Crystal	Case	Functional	Remark	Centroid of the second-lowest majority-spin Mo d band in the conduction band, measured from the valence band maximum [eV]	E − EV at the bottom of the second-lowest majority-spin Mo d conduction-band level [eV]	top of the next-to-lowest majority-spin-channel Mo d band inside the conduction band, referenced to the VBM [eV]	Occupation of the second-lowest resonant Mo d level in the conduction band, spin-majority channel [%]	Mo site projection of the second-lowest spin-majority Mo d-derived conduction-band state [%]
Mo-doped MgZnO2 (Pmc2₁) with 3.12% of the Mg sites replaced by Mo (6.6×10²⁰ cm⁻³)	ordered alloy, periodic array of neutral dopants, at the undoped r2SCAN lattice, site symmetry 1, no spin-orbit coupling	r2SCAN	not checked against measurements; another form is close in energy, and other methods may prefer it	3.91	3.82	4.00	0.0	60